| Crystal | Space group | Case | Theory | Remark | Result |
|---|---|---|---|---|---|
| BaSrF2 | R-3m | - | optB86b-vdW | - | V/N 28.0 Å^3/atom |
| YScN2 | Cmmm, no. 65 | - | PBEsol | - | ΔH_f -1.92 eV atom⁻¹ |
| Hg2Cd2S3Te | Pm, no. 6 | - | PBEsol | - | Voigt–Reuss–Hill shear modulus 14.07 GPa; E_VRH 38.81 GPa; frequency of the highest optical mode at Γ in the computed cell 275.1 cm-1; VRH Poisson's ratio 0.380; longitudinal wave speed c_L in a polycrystal 3.340 km/s; v_t (polycrystal) 1.472 km/s |
| In2SeBr4 | I4/mmm, no. 139 | - | B1WC | - | calculated bandgap 1.88 eV |
| Sb2O3 | P2_1/c, no. 14 | - | HSE06+D3(BJ) | - | softest optical mode frequency at q = 0 (negative if unstable) 23.92 cm-1 |
| AlGa5P2Sb4 | P3m1, no. 156 | - | HSE06 | - | bulk modulus B_0 61 GPa |
| SrMgCu2Si2 | P-3m1 | - | r²SCAN+rVV10 | - | near-Fermi-level density of states (DOS, window half-width ≈ 0.2 eV) 0.384 states/eV per atom |
| Ga2MoVTa2 | P-4m2, no. 115 | in the Hf2VMoGa2 lattice | LDA | - | near-Fermi-level density of states (DOS, window half-width ≈ 0.2 eV) 0.428 states/eV per atom |
| MgYScAl | F-43m | - | HISS | - | elastic tensor component C44 76.73 GPa; VRH Poisson's ratio 0.205; longitudinal wave speed c_L in a polycrystal 6.097 km/s; v_t (polycrystal) 3.713 km/s; θ_D from elastic constants 431.1 K |
| Zn2CuLi | P6_3/mmc, no. 194 | - | LDA | - | near-Fermi-level density of states (DOS, window half-width ≈ 0.2 eV) 0.400 states/eV per atom |
| HgW8 | I4/mmm, no. 139 | - | r2SCAN | - | lattice parameter along the a axis 9.629 Å; lattice parameter c 3.179 Å; ρ_calc 18.83 g/cm³; avg. NN distance r_NN 2.705 Å; minimum first-shell coordination distance d_min of W 2.613 Å; longest W–X distance (X = first-shell neighbor) 3.348 Å |
| CdMgRb2F6 | Fm-3m, no. 225 | - | HSEsol | - | calculated bandgap 7.18 eV |
| Cd3SSe2 | Immm | - | HSE06 | - | calculated bandgap 0.42 eV |
| Al2AsSbO8 | Cmmm, no. 65 | - | HSE06 | - | calculated minimum direct energy gap 3.799 eV |
| AlBAs2 | R3m, no. 160 | at a pressure of 10 GPa | r2SCAN | - | V/N 16.6 Å^3/atom |
| Ga2PtCuTi2 | P-6m2, no. 187 | - | r2SCAN | - | ρ_calc 9.215 g/cm³; avg. NN distance r_NN 2.581 Å; lattice parameter along the a axis 4.299 Å; lattice parameter c 5.559 Å; mean bond length between the Cu site and its 11 nearest neighbours 2.734 Å |
| Al2Ga2NSb3 | R3m, no. 160 | - | PBEsol | - | near-Fermi-level density of states (DOS, window half-width ≈ 0.2 eV) 0.192 states/eV per atom |
| Ba4H4At3I | I4mm | - | PBEsol | - | electron effective mass 0.46 m0 |
| Cs2MgI4 | I4/mmm | - | r2SCAN | - | V/N 46.8 Å^3/atom |
| K2Cs2OI2 | I4/mmm, no. 139 | - | r2SCAN | - | calculated bandgap 1.89 eV |
| RhNa2O2F | P-3m1, no. 164 | - | SOGGA11 | - | electron effective mass 2.03 m0 |
| Al2Sr3O6 | I4/mmm, no. 139 | (001) plane strained biaxially by +1.6% | PBEsol | - | E(ε) − E(0) 5.815 meV/atom; average in-plane stress (tensile positive) 4.633 GPa |
| Al2AgLiSe4 | I-42m, no. 121 | [110], [001] shear strain component = +3.6% | DD-RSH-CAM | - | calculated minimum direct energy gap 3.145 eV |
| Al3Ga2P3As2 | Imm2, no. 44 | at a pressure of 1 GPa | PBEsol | - | calculated minimum direct energy gap 1.429 eV |
| CuPt2Hf | I4/mmm, no. 139 | - | r2SCAN | - | phonon-limited basal-plane resistivity at room temperature 14.49 uOhm cm; phonon-limited electrical resistivity ρ_c at room temperature 5.608 uOhm cm; electron-phonon coupling strength λ 0.194; electron mean free path at room temperature 15.01 nm |
| GaAgZr | P-6m2, no. 187 | - | r²SCAN-L | - | V/N 18.4 Å^3/atom |
| LaCsSe2O8 | P-3m1, no. 164 | - | BEEF-vdW | without LO-TO splitting | top zone-centre optical mode 901 cm-1 |
| SiC | P-6m2, no. 187 | - | PET-OMAD-S (machine-learned potential) | - | E − E(P63mc) 1297 meV/atom |
| Sr3SSe2 | P-3m1, no. 164 | - | PET-MAD-S 1.6 (machine-learned potential) | - | bulk modulus B_0 47 GPa |
| Hg4Mg2TeSSe4 | C2/m, no. 12 | - | PBEsol | - | ΔH_f -0.43 eV atom⁻¹ |
| AgTi | Pmma, no. 51 | ε_biax = +2.4% in the (010) plane, all other strains zero | r2SCAN | without LO-TO splitting | top zone-centre optical mode 194 cm-1 |
| InScSSe | R3m, no. 160 | - | r2SCAN | - | softest optical mode frequency at q = 0 (negative if unstable) 46.45 cm-1 |